First-principles data

[PBEsol] AlIn5As6 (Cm), -1% uniaxial deformation along [010]: maximum distance from In to its first-shell neighbors = 2.642 Å, strain averaged over the two transverse directions = 0.303 %
[r2SCAN] ScCu2InO4 (C2/m), +1% biaxial strain in the (010) plane: maximum distance from In to its first-shell neighbors = 2.217 Å, out-of-plane strain normal to (010) = -0.863 %